| compound | system | functional | result |
|---|---|---|---|
| orthorhombic antipolar HfO2 (space group No. 61, Pbca) containing titanium on 6.25% of its cation sites | clamped to the polar phase's (001) plane at +1% biaxial strain, in its own lowest orientation, one quasi-random Hf30Ti2O64 cell | r²SCAN+rVV10 | mean atomic charge of Ti from Bader analysis 2.36 e; mean atomic charge of Hf from Bader analysis 2.73 e; mean atomic charge of O from Bader analysis -1.35 e |
| orthorhombic antipolar ZrO2 (space group No. 61, Pbca) containing titanium on 12.5% of its cation sites | clamped to the polar phase's (001) plane at +2% biaxial strain, in its own lowest orientation, one quasi-random Zr28Ti4O64 cell | r²SCAN+rVV10 | mean atomic charge of Ti from Bader analysis 2.35 e; mean atomic charge of Zr from Bader analysis 2.69 e; mean atomic charge of O from Bader analysis -1.32 e |